According to r2SCAN+rVV10, double perovskite caesium sodium bismuth chloride has a nearest neighbours (Bi–Cl) of 2.69 Å, a nearest neighbours (Na–Cl) of 2.69 Å and a nearest neighbours (Cs–Cl) of 3.81 Å. At the r2SCAN+rVV10 level, Au3TaTe4 (P-43m) shows a nearest neighbours (Au–Te) of 2.70 Å and a nearest neighbours (Ta–Te) of 2.72 Å.